Simulation summary

6H-SiC (#186), started as P63mc (form 2); EDIP (force field); relative energy vs. the sphalerite-type polymorph 0.00 meV per atom